Within r²SCAN+rVV10, SiH2(NHtBu)2 adsorbed on Si(111), with one H on each top Si atom (not dissociated, surface concentration 0.65E14 cm-2) is found to have a deformation energy of the surface of 0.03 eV, a distortion energy of the adsorbate, E_dist,ads of 0.03 eV, an adsorbate-surface interaction energy E_int at the adsorbed geometry of -0.49 eV and a non-local dispersion part of the adsorption energy of -0.43 eV. Within r²SCAN+rVV10, adsorbed H2S on a fluorinated wz-ZnO (10-10) surface carrying 11.9 F atoms per nm² (not dissociated, surface concentration 0.75E14 cm-2) (remark: the surface is metastable, as it has a lower form; a bond of the surface opens) is found to have a deformation energy of the surface of 0.86 eV, a distortion energy of the adsorbate, E_dist,ads of 0.01 eV, an adsorbate-surface interaction energy E_int at the adsorbed geometry of -1.72 eV, a non-local dispersion part of the adsorption energy of -0.11 eV, a ZPE change on adsorption of 0.09 eV and a maximum harmonic frequency of the adsorbate of 2530 1/cm. Within r²SCAN+rVV10, Mo(NtBu)2(NMe2)2 adsorbed on amorphous SiO2 with 4.1 F per nm² (not dissociated, surface concentration 0.69E14 cm-2) (remark: one small patch, and a learned potential made the glass; the surface is metastable, as it has a lower form) is found to have a deformation energy of the surface of 2.02 eV, a distortion energy of the adsorbate, E_dist,ads of 0.75 eV, an adsorbate-surface interaction energy E_int at the adsorbed geometry of -3.71 eV and a non-local dispersion part of the adsorption energy of -0.75 eV. Within r²SCAN+rVV10, NF3 on fluorinated rutile TiO2(110) (5.2 terminal F and 5.2 bridging F per nm²) (not dissociated, surface concentration 0.87E14 cm-2) (remark: the surface is metastable, as it has a lower form) is found to have a deformation energy of the surface of 0.00 eV, a distortion energy of the adsorbate, E_dist,ads of 0.00 eV, an adsorbate-surface interaction energy E_int at the adsorbed geometry of -0.22 eV, a non-local dispersion part of the adsorption energy of -0.15 eV, a ZPE change on adsorption of 0.01 eV and a maximum harmonic frequency of the adsorbate of 1043 1/cm. N2 adsorbed on W(110)-(2×1)-O with 0.5 ML O in threefold hollows (not dissociated, surface concentration 0.88E14 cm-2) was studied in r²SCAN+rVV10, where its deformation energy of the surface equals 0.22 eV, its distortion energy of the adsorbate, E_dist,ads equals 0.02 eV, its adsorbate-surface interaction energy E_int at the adsorbed geometry equals -0.61 eV, its non-local dispersion part of the adsorption energy equals -0.18 eV, its ZPE change on adsorption equals 0.06 eV and its maximum harmonic frequency of the adsorbate equals 2203 1/cm. Within r²SCAN+rVV10, ZnCl2 on the unpassivated (111) face of bixbyite-phase In2O3 (not dissociated, surface concentration 0.56E14 cm-2) is found to have a deformation energy of the surface of 0.48 eV, a distortion energy of the adsorbate, E_dist,ads of 1.40 eV, an adsorbate-surface interaction energy E_int at the adsorbed geometry of -4.23 eV, a non-local dispersion part of the adsorption energy of -0.30 eV, a ZPE change on adsorption of 0.01 eV and a maximum harmonic frequency of the adsorbate of 635 1/cm. Within r²SCAN+rVV10, SiMe3(OEt) adsorbed on Ru(0001), with a quarter layer of O in hcp hollows (2×2) (not dissociated, surface concentration 0.99E14 cm-2) is found to have a deformation energy of the surface of 0.04 eV, a distortion energy of the adsorbate, E_dist,ads of 0.09 eV, an adsorbate-surface interaction energy E_int at the adsorbed geometry of -1.22 eV and a non-local dispersion part of the adsorption energy of -0.68 eV. Within r²SCAN+rVV10, SiMe3(OH) adsorbed on bare TiN(100) (not dissociated, surface concentration 0.86E14 cm-2) is found to have a deformation energy of the surface of 0.05 eV, a distortion energy of the adsorbate, E_dist,ads of 0.07 eV, an adsorbate-surface interaction energy E_int at the adsorbed geometry of -1.18 eV and a non-local dispersion part of the adsorption energy of -0.43 eV. Within r²SCAN+rVV10, Si2H6 on unpassivated, bare Mo(110) (not dissociated, surface concentration 0.89E14 cm-2) (remark: partly dissociated, with a bond stretched by over 18%; at best metastable, as a reacted form is lower in r2SCAN+rVV10) is found to have a deformation energy of the surface of 0.29 eV, a distortion energy of the adsorbate, E_dist,ads of 3.87 eV, an adsorbate-surface interaction energy E_int at the adsorbed geometry of -8.99 eV and a non-local dispersion part of the adsorption energy of -0.49 eV. Within r²SCAN+rVV10, GaCl3 on Si0.5Ge0.5(100)-(2×1):H, one H on every dimer atom (not dissociated, surface concentration 0.82E14 cm-2) (remark: one random arrangement of the alloy; at best metastable, as a reacted form is lower in r2SCAN+rVV10) is found to have a deformation energy of the surface of 0.14 eV, a distortion energy of the adsorbate, E_dist,ads of 0.25 eV, an adsorbate-surface interaction energy E_int at the adsorbed geometry of -1.16 eV, a non-local dispersion part of the adsorption energy of -0.33 eV, a ZPE change on adsorption of 0.02 eV and a maximum harmonic frequency of the adsorbate of 434 1/cm. Within r²SCAN+rVV10, hexafluoroacetylacetone (enol) adsorbed on hydroxylated bixbyite Y2O3(111), with 3.1 bridging OH per nm² (not dissociated, surface concentration 0.52E14 cm-2) (remark: at best metastable, as a reacted form is lower in r2SCAN+rVV10) is found to have a deformation energy of the surface of 1.57 eV, a distortion energy of the adsorbate, E_dist,ads of 2.29 eV, an adsorbate-surface interaction energy E_int at the adsorbed geometry of -6.51 eV and a non-local dispersion part of the adsorption energy of -0.64 eV. Within r²SCAN+rVV10, AsH3 adsorbed on bare MgO(100) (coverage 0.71 per nm², intact) is found to have a deformation energy of the surface of 0.01 eV, a distortion energy of the adsorbate, E_dist,ads of 0.00 eV, an adsorbate-surface interaction energy E_int at the adsorbed geometry of -0.33 eV, a non-local dispersion part of the adsorption energy of -0.14 eV, a ZPE change on adsorption of 0.04 eV and a maximum harmonic frequency of the adsorbate of 2203 1/cm.